Computed values

otherwise H-terminated 4H-SiC(000-1) with bilayer steps, reaction C3H8(g) → CH(CH3)2* + H* (dissociative adsorption; CH(CH3)2 goes to the Si atom and H to the C atom) at an atom of a step's edge and a top atom bonded to it (bare Si and bare C), 2.62 nm² surface cell by rev-vdW-DF2//r2SCAN+rVV10 (remark: not checked against measurements) -> adsorption energy before reaction (negative if bound) -0.37 eV, reaction energy (from the separated reactants to the product) -2.11 eV
the reaction CH3CHO* + O* → CH3CO* + OH* on W(110) by harmonic transition-state theory on RPBE//rev-vdW-DF2 -> log10 of the forward rate constant in s⁻¹ (200 °C, per site at unit coverages) -3.0, log10 of the forward rate constant in s⁻¹ (300 °C, per site at unit coverages) -0.2, log10 of the forward rate constant in s⁻¹ (400 °C, per site at unit coverages) 1.8, log10 of the backward rate constant in s⁻¹ (300 °C, per site at unit coverages) 5.0
gas-phase reaction Mn(dmamp)2 → Mn(dmamp) + dmamp, dmamp: 1-dimethylamino-2-methyl-2-propoxo by PBE0-D3(BJ) (remark: not checked against measurements; the functionals disagree widely) -> bond dissociation enthalpy at 298 K 403.1 kJ/mol, reaction entropy at 298 K and 1 bar 225 J/(mol K)
gas-phase dissociation Si(NH2)(NMe2)2 → Si(NMe2)2 + NH2 by ωB97M-V//ωB97X-D3(BJ) (remark: not checked against measurements) -> bond dissociation energy at 0 K 2.40 eV
Ru single atom on pristine InSe monolayer, free-standing by RPBE on r2SCAN+rVV10 geometries (remark: the same calculation in r2SCAN+rVV10 missed its lab check; may not be converged) -> energy relative to the free atom (at the transition state for passing through) -1.19 eV
monoclinic HfO2 (P21/c), S on O's site next to interstitial H, charge -1, at a 3-fold site of O, C1 symmetry, local vibrational mode: the 2nd highest of 3 by RPBE at r2SCAN's lattice -> harmonic wavenumber 1216 cm-1
trigonal BaSi2 (P-3m1), r2SCAN structure by r2SCAN meta-GGA -> product ρλ of resistivity and mean free path (constant mean free path, along a) 25.7 ×10⁻¹⁶ Ω m², product ρλ of resistivity and mean free path (constant mean free path, along c) 34.4 ×10⁻¹⁶ Ω m², product ρλ of resistivity and mean free path (constant mean free path, from the conductivity's mean over directions) 28.1 ×10⁻¹⁶ Ω m²
MoO2Cl2/Cu(100), clean surface, coverage 0.99 per nm², reacted: split into MoO2Cl (on Cu) and Cl (on Cu), 1 Mo-Cl bond opened by r2SCAN+rVV10 (remark: this method missed its lab check; other products may be lower) -> reactive adsorption energy from the gas (negative if exothermic) -2.49 eV
alpha-Si3N4 (P31c), interstitial Mn by r2SCAN with HSE06 band edges (remark: a lower state may be missing; such peaks were too low in GaN) -> emission peak if radiative (hole capture at charge +1) 2.70 eV
amorphous SiO2 with a surface OH density of 4.1 nm⁻², etch step (*O)2SiCl2 + HCl(g) → (*O)SiCl3 + *OH (HCl breaking the Si-O back bond; once the site has reacted with 1 HCl), at the Si atom initially bonded to two O (1.60, 1.61 Å) and two Cl (2.03, 2.04 Å), 1.61 Å bond cleaved, 1.45 nm² surface cell by HSE06-D3(BJ)//r2SCAN+rVV10 with a CCSD(T) cluster correction (remark: not checked against measurements; one patch of a glass that a learned potential made; one site of one small amorphous model; the surface is metastable, as it has a lower form) -> adsorption energy before reaction (negative if bound) -0.41 eV, reaction energy (from the separated reactants to the product) 0.00 eV
gaseous Ga(NCO)2, name: bis(isocyanato)gallium by ωB97X-D3(BJ) -> Hirshfeld charge on the Ga atom 0.57 e, Hirshfeld charge on each isocyanato ligand -0.29 e, Hirshfeld spin population on the Ga atom 0.73, Hirshfeld spin population on each isocyanato ligand 0.13
ligand substitution [Zn(H2O)6]²⁺ + H2PO4⁻ ⇄ [Zn(H2PO4)(H2O)5]⁺ + H2O in aqueous medium, ligand, in any protonation state: phosphate by ωB97M-V/SMD//B3LYP-D4 with 12 explicit outer waters (remark: this method missed its lab check; the method's mean absolute error on like measurements is 1.8 log units) -> log10 of the binding constant at 25 °C 0.8, standard Gibbs energy of reaction at 25 °C -4.4 kJ/mol
dissociation of SiClN(C(CH3)(NCH3))(CH3)* into Me-amd* and SiCl* on Si-terminated NiSi2(111), Me-amd: N,N'-dimethylacetamidinate by harmonic transition-state theory on optB88-vdW//rev-vdW-DF2 (remark: the same calculation in rev-vdW-DF2 missed its lab check on barriers) -> log10 of the forward rate constant in s⁻¹ (200 °C) 4.4, log10 of the forward rate constant in s⁻¹ (300 °C) 5.9, log10 of the forward rate constant in s⁻¹ (400 °C) 7.0, log10 of the backward rate constant in s⁻¹ (300 °C, per site at unit coverages) 6.5
amorphous In-Ga-Zn oxide (In:Ga:Zn = 1:4:1), O atom (bonded to 2 Ga and 1 Zn; 3.32 Å from the defect) at interstitial H (charge +1; as a hydroxyl; nearest metals Ga at 2.5 Å, Zn at 2.5 Å, In at 3.0 Å, Ga at 3.4 Å and In at 3.4 Å) by r2SCAN meta-GGA (remark: not checked against measurements; a learned potential made the glass; without the cell's charged background, about 0.2 eV higher per unit of positive charge; with the core hole its sign may differ) -> initial-state O 1s binding-energy shift (relative to its element's mean in the defect-free film) 0.54 eV, initial-state O 1s binding-energy shift (relative to the same atom without the defect) -0.21 eV
W(CO)6 adsorption on OH- and H-covered Si(100)-2×1, one OH and one H per dimer, all OH on the same side of the row, molecularly adsorbed at 0.85 per nm² by HSE06-D3//r2SCAN+rVV10 (remark: not checked against measurements) -> adsorption energy (negative if bound) -0.59 eV
an isolated pair of neutral Ni and Cd atoms, lowest electronic state found, positive if the Cd end is positive by scalar-relativistic r2SCAN -> dipole moment (0.3 Å apart) 1.10 D, dipole moment (0.35 Å apart) 0.35 D, dipole moment (0.4 Å apart) 1.64 D, dipole moment (0.45 Å apart) 1.96 D, dipole moment (0.5 Å apart) 0.56 D, dipole moment (0.6 Å apart) 1.20 D
a-InGaZnO4 at a low density of 5.24 g/cm³, O atom (bonded to 2 Ga and 1 Zn; 3.86 Å from the defect) at an O vacancy holding one H (charge +1; as H on metal; the missing O was bonded to 1 In, 1 Ga and 1 Zn; nearest metals Zn at 1.9 Å, In at 2.2 Å, Zn at 2.7 Å, Ga at 2.9 Å and In at 3.2 Å) by LAK on r2SCAN geometries (remark: such values missed their lab check; a learned potential made the glass) -> quadrupole coupling C_Q of ¹⁷O 4.47 MHz
pair of neutral Ti and Lu atoms in vacuum, lowest state found, E_int/V_nn, with V_nn the nuclear repulsion energy by scalar-relativistic r2SCAN (remark: not checked against measurements) -> screening function (0.3 Å apart) 0.117, screening function (0.35 Å apart) 0.0911, screening function (0.4 Å apart) 0.0710, screening function (0.45 Å apart) 0.0554, screening function (0.5 Å apart) 0.0437, screening function (0.6 Å apart) 0.0284
one Ga atom on free-standing monolayer 1H-MoS2 with O in place of one S of the upper face by RPBE on r2SCAN+rVV10 geometries (remark: the same calculation in r2SCAN+rVV10 missed its lab check) -> binding energy (at its deepest site, against the free atom, positive if bound) 1.04 eV, energy relative to the free atom (at the transition state for passing through) 4.28 eV, energy relative to an adatom on the pristine sheet (at its deepest site) -0.28 eV, energy relative to an adatom on the pristine sheet (at the transition state for passing through) 5.03 eV
CaCu5-type SrCu5, r²SCAN geometry by LAK -> mean Fermi velocity 7.33 ×10⁵ m/s
α-aluminum fluoride (R-3c), N_i center by r2SCAN with HSE06 band edges (remark: a lower state may be missing; the guest may have taken a host atom's site; an unsure finite-size correction; the carriers may be the host's own; a charge may not be stable; the host's gap may be too narrow) -> transition level above valence band (+3/+1) 1.77 eV, transition level below conduction band (+3/+1) 8.75 eV
S in place of O at the 180° domain wall on (010) in polar orthorhombic (Pca21) Hf0.5Zr0.5O2, with the tetragonal pattern reversed and the polar layers in register, which is locally Pbca, cations ordered in planes that alternate along c, charge 0, defect at (0.25, 0.75, 0.25) of the non-polar parent's cell, 3-fold O site, one defect per 53 Å² of wall, wall moving with oxygen crossing the cation plane by r2SCAN on r2SCAN+rVV10 geometries (remark: not checked against measurements) -> barrier for the wall to step through the defect (easier direction) 0.706 eV, barrier for the wall to step through the defect (harder direction) 0.707 eV, highest overall climb for the wall to pass the defect (easier direction) 0.835 eV, highest overall climb for the wall to pass the defect (harder direction) 0.836 eV, barrier for the same area of wall without the defect 0.774 eV
orthorhombic Hf0.5Zr0.5O2 between W(001) electrodes with 6.0 more O per nm², mean line of the regular W atoms inside the electrode in a stack by PBEsol on r2SCAN geometries (remark: one small model of the interface; the stack has a lower, rebuilt form) -> standard deviation over atoms of the initial-state W 4f shift 0.02 eV
bare rutile SnO2(110), ordered monolayer of the thiol C4H10S (R-SH → RS* + H*, R = butyl, H* on a surface anion), molecular coverage 3.11 nm⁻², 2 per periodic cell by rev-vdW-DF2 (remark: sensitive to the slab's thickness) -> number of gauche bonds in the tails 0 per cell, mean number of bonds to the surface 1 per molecule, mean bond length from the molecule's S to the surface's Sn 2.50 Å